hybrid DFT (HSE06) gives a neutral Y interstitial in Mg2Y3 (P4/mmm) (40-atom cell, Y-rich) (remark: doubtful: it includes the strain energy of another functional's geometry) an energy of formation of 2.59 eV.
r²SCAN+SOC gives a neutral Mo_Ti center (site 1 of 2) in ordered TiW0.5Mo0.5S4 (No. 25) (24 atoms per supercell, pure elements as reference) (remark: doubtful: it includes the strain energy of another functional's geometry) an energy of formation of 0.80 eV.
hybrid DFT (HSE06) gives a neutral Cu vacancy (site 3 of 3) in CaAg2Cu9 (C2/m) (36-atom cell, from the pure elements) (remark: doubtful: it includes the strain energy of another functional's geometry) an energy of formation of 0.86 eV.
DFT-PBEsol predicts that a neutral Vac_Cd center (site 4 of 4) in Cd4Zn2S5Se (No. 156) (36 atoms per supercell, pure elements as reference) (remark: doubtful) has an energy of formation of 3.61 eV.
SevenNet-l3i5 (machine-learned potential) gives a neutral Vac_As center (site 6 of 6) in ordered Ga0.625Al0.375As0.75Sb0.25 (No. 6) (32 atoms per supercell, pure elements as reference) an energy of formation of 2.77 eV.
MACE-MPA-0 (machine-learned potential) predicts that a neutral Vac_Sc center (site 2 of 3) in YSc5N6 (No. 123) (48 atoms per supercell, pure elements as reference) has an energy of formation of 8.01 eV.
r²SCAN+rVV10 predicts that a neutral Vac_Cd center (site 1 of 3) in Pb4Cd3SnSe8 (No. 6) (32 atoms per supercell, pure elements as reference) (remark: doubtful: it includes the strain energy of another functional's geometry) has an energy of formation of 1.51 eV.
SevenNet-l3i5 (machine-learned potential) predicts that a neutral S vacancy (site 1 of 2) in Hf3S5Te (P31m) (27-atom cell, from the pure elements) (remark: doubtful: it includes the strain energy of another functional's geometry) has an energy of formation of 2.87 eV.